When C31H27NO (space group No. 1) (-1.2% biaxial strain in the (100) plane) is calculated with rVV10, the elastic strain energy is 0.171 meV atom⁻¹ and the average in-plane stress (tensile positive) is -0.168 GPa.
We ran HSE06 on ordered CrTeBr0.5I0.5 (space group No. 25) (spins ferromagnetic) and found that its highest spin magnetic moment among all atomic sites is 3.315 μ_B.
When Rb2ReCl6 (space group Fm-3m) (on the lattice of K2ReCl6) is calculated with PBEsol, the strong-absorption edge at α = 10 × 10⁴ cm⁻¹ is 2.790 eV, the optical reflectance for 589 nm light is 14.66 %, the refractive index at 589 nm is 2.241, the 589 nm extinction coefficient is 0.000, the refractive index at 193 nm is 2.079 and the 193 nm extinction coefficient is 0.553.
When PdRb2H6 (space group No. 225) (+1% biaxial strain in the (001) plane) is calculated with mBJ, the calculated bandgap energy is 5.03 eV.
When ordered In0.5Al0.25Ga0.25S (space group No. 5) (C2 order with 100% unlike pairs) is calculated with r²SCAN, the volume is 24.7 A^3/atom.
When PtLi7 (space group Fm-3m) is calculated with LDA, the volume is 14.6 A^3/atom.
When MoB4 (space group No. 71) is calculated with HISS, the volume is 8.3 A^3/atom.
When ZnMg2GeO4 (space group No. 12) is calculated with DD-RSH-CAM, the calculated direct band gap is 4.290 eV and the median optical transition energy is 8.756 eV.